[DFT-PBE] white tin (elemental tin), (100) facet, 8.9-Å-thick slab (remark: doubtful: the k-mesh, or the interpolation on it, may be too coarse): average DOS within approximately ±0.2 eV of the Fermi level = 0.614 states/eV per atom
[PBEsol+SOC] hcp elemental cadmium [#194], (0001) facet, 11.3-Å-thick slab (remark: doubtful): average DOS within approximately ±0.2 eV of the Fermi level = 0.193 states/eV per atom
[vdW-DF2] TiWSi4 [#22], (110) facet, 8.1-Å-thick slab: average DOS within approximately ±0.2 eV of the Fermi level = 0.508 states/eV per atom
[DFT-PBE] W2MoSi6 [#12], (100) facet, 5.9-Å-thick slab: average DOS within approximately ±0.2 eV of the Fermi level = 0.491 states/eV per atom
[DFT-PBEsol] beta-tin-type indium monoantimonide, (100) facet, 14.5-Å-thick slab: average DOS within approximately ±0.2 eV of the Fermi level = 0.478 states/eV per atom
[DFT-PBEsol] manganese monoarsenide (MnAs) [#62], (100) facet, 8.1-Å-thick slab: average DOS within approximately ±0.2 eV of the Fermi level = 0.610 states/eV per atom, spin polarization around the Fermi energy = -19.13 %, max. atomic spin moment m_s = 3.078 μ_B
[DFT-r2SCAN] B2 HfOs, (110) facet, 11.4-Å-thick slab: average DOS within approximately ±0.2 eV of the Fermi level = 0.550 states/eV per atom
[DFT-PBE] melonite (nickel ditelluride), (10-10) facet, 16.6-Å-thick slab: average DOS within approximately ±0.2 eV of the Fermi level = 0.557 states/eV per atom